[DFT-r2SCAN] Zr2Ni12P7 (P-6): formation energy = -0.8 eV per atom
[r²SCAN+U] GdV0.625Ti0.375O3 (Pnma), random alloy: mixing energy = -10.3 meV/atom, interaction parameter = -0.219 eV per shared site, net spin moment = 1.07 μB/atom, density = 7.26 g/cm³, volume above Vegard's law = 0.1 %
[DFT-HSE06] chalcopyrite copper gallium telluride, copper-site vacancy: transition level above valence band (0/-1) = 0.03 eV, transition level below conduction band (0/-1) = 1.37 eV
[DFT-r2SCAN] cubic copper (Fm-3m, cubic), copper-vacancy-assisted migration of copper-site titanium, fcc: migration barrier (in all three dimensions) = 0.72 eV, top of the highest hop in which the guest moves = 0.55 eV, activation energy of diffusion = 1.84 eV, vacancy formation energy = 1.18 eV, solute-vacancy binding energy (positive if they attract) = 0.06 eV; vs measured: Cu (Fm-3m): activation energy of diffusion = 2.03 eV (for Ti, dilute)
[r²SCAN with HSE06 band edges] orthorhombic strontium lanthanum gallium oxide Sr2LaGaO5 (Fmmm, orthorhombic), strontium-site vacancy, crystallographic site 8f, atomic coordinates (0.25, 0.25, 0.25) (remark: further charges may be stable): transition level above valence band (+2/-1) = 0.09 eV, transition level below conduction band (+2/-1) = 4.90 eV, transition level above valence band (-1/-2) = 0.91 eV, transition level below conduction band (-1/-2) = 4.08 eV
[r²SCAN+rVV10] Mg0.636Zn0.364Te (P6_3mc, hexagonal), random mixed crystal: mixing energy = 14.4 meV/atom, interaction parameter = 0.124 eV per shared site, density = 4.41 g/cm³, volume above Vegard's law = 0.0 %
[DFT-r2SCAN] triclinic Y2Cu(SO4)2(TeO3)2(010) (P-1, triclinic), O termination above O and Te, from the bulk band edges: electron affinity = 5.1 eV
[r²SCAN+rVV10] orthorhombic ordered Hg0.75Cd0.25Se(110) (Pmn2_1, orthorhombic), CdSe termination above HgSe: outer atoms move out from slab middle (Cd) = -0.69 Å, outer atoms move out from slab middle (Se) = 0.18 Å
[r²SCAN with HSE06 band edges] Ni2Sc2O7 (Fd-3m), interstitial Sc: transition level above valence band (+3/+2) = 1.62 eV, transition level below conduction band (+3/+2) = 0.39 eV
[DFT-HSE06] orthorhombic La2CuSbS5(100) (Ima2, orthorhombic), a half layer of LaSbS termination above 2 S, from the bulk band edges: ionization energy = 5.3 eV
[DFT-r2SCAN] monoclinic SrLaO2(O2) (Cm, monoclinic), (100) facet, O termination above O, O and La, from the bulk band edges: electron affinity = 5.5 eV
[r²SCAN with HSE06 band edges] orthorhombic Mg2SiSe4 (Pnma, orthorhombic), fluorine replacing selenium, 4c position, (x, y, z) = (0.41, 0.25, 0.26): zero phonon line (hole capture at charge -1) = 1.74 eV, relaxation energy (hole capture at charge -1) = 0.71 eV, mean phonon energy (hole capture at charge -1) = 34 meV, lower bound on the Huang Rhys factor (hole capture at charge -1) = 21.2, classical barrier to nonradiative capture (hole capture at charge -1) = 0.37 eV, emission peak if radiative (hole capture at charge -1) = 1.02 eV